First-principles data

| Compound | Space group | System | observed | Functional | Remark | Result |
|---|---|---|---|---|---|---|
| Rh4Co | I4/m | (110) surface, 8.3 Å film | - | r²SCAN+rVV10 | - | magnetic moment per atom 1.10 μB per atom |
| BiAlNi2Ti2 | I-42d, #122 | - | - | DFT-r2SCAN | without LO-TO splitting | top zone-centre optical mode 356 cm-1 |
| RuCs2O2Cl4 | I4/mmm, #139 | - | - | rev-vdW-DF2 | - | calculated VBM–CBM gap 1.55 eV |
| Cu3Au-type InPt3 | - | In-site Au, 1 in 8 | - | DFT-HSE06 | - | D(E) averaged from about 0.4 eV below to about 0.4 eV above E_F 0.621 states/eV per atom |
| Ag4LaMg5 | P4/mmm, #123 | (110) face, 9.3 Å film | - | DFT-HSE06 | - | calculated VBM–CBM gap 0.00 eV |
| GaPd5Y | P4/mmm, #123 | - | - | MS-B86bl | - | D(E) averaged from about 0.4 eV below to about 0.4 eV above E_F 0.490 states/eV per atom |
| montroydite (HgO) | Pnma, #62 | Hg-site Bi, 6.25% Bi | undoped HgO (Pnma): band gap = 2.19 eV (photoconductivity) | r²SCAN+rVV10 | - | calculated largest spacing between adjacent energy levels near the Fermi level 0.654 eV; calculated HOMO-LUMO energy gap ΔE_HL 0.000 eV |
| IrNb8 | I4/mmm, #139 | (110) face, 20.5 Å film | - | DFT-r2SCAN | - | D(E) averaged from about 0.2 eV below to about 0.2 eV above E_F 0.832 states/eV per atom |